{"compound": "I-42d AgInTe2(001) on I4/mmm SnF4(001)", "method": "r2SCAN+rVV10", "work of separation [J/m2]": 0.10, "shortest interatomic distance across the interface [Å]": 3.20, "potential step due to the interface dipole [eV]": -1.33}
{"compound": "a-HfO2 with a crystalline NbTiN2 metal gate, with 2 interfacial O atoms per nm²", "method": "r2SCAN", "remark": "a learned potential made the glass", "Φ_m,vac (separated metal slab) [eV]": 4.537, "work of separation with slabs frozen at the interface geometry [J/m2]": 3.129}